Calculated properties

Calculations on BaSeF (C2/m) with r2SCAN+rVV10 yield a F-site V_zz of -0.53 ×10²¹ V/m² and a η_Q(F) of 0.03.
With HSE, we obtain for Cu2MnV3(PO4)6 (P1) a highest Mn on-site moment magnitude within atom-centered spheres of 3.29 Bohr magnetons, a highest V on-site moment magnitude within atom-centered spheres of 1.35 Bohr magnetons and a highest Cu on-site moment magnitude within atom-centered spheres of 0.81 Bohr magnetons.
Calculations on Cs4Se13Tc6 (C2/c, No. 15) with r2SCAN+rVV10 yield a Cs 5p electron count per atom (filled states) of 6.0, a cesium 5p band centre (filled states only, valence band top at zero) of -8.82 eV, a Tc 4d electron count per atom (filled states) of 5.8, a technetium 4d band centre (filled states only, valence band top at zero) of -3.23 eV, a Se 4p electron count per atom (filled states) of 4.5 and a selenium 4p band centre (filled states only, valence band top at zero) of -2.97 eV.
With r²SCAN, we obtain for BaCdB2O5 (C2) a m*_h (12° off [10−1]) of 2.2 m_e, an effective mass of holes in the b direction of 3.4 m_e and a m*_h (17° off [101]) of 7.9 m_e.
Calculations on P2PdS3Sc6 (C2/m, No. 12) with r²SCAN yield a cell volume per atom of 18.5 Å^3/atom.
Calculations on SrBi3Fe3TiO12 (R3) with r2SCAN+U yield an average net Bader charge per Sr atom of 1.63 e, an average net Bader charge per Bi atom of 1.95 e, an average net Bader charge per Fe atom of 1.91 e, an average net Bader charge per Ti atom of 2.34 e and an average net Bader charge per O atom of -1.29 e.
With r²SCAN, we obtain for CaMg9Rh2 (I4_1/amd, No. 141) a theoretical band-gap energy of 0.00 eV.
With r²SCAN, we obtain for Nb4Rh5V (P4/mmm, No. 123) a magnetic moment of 0.00 μB per atom.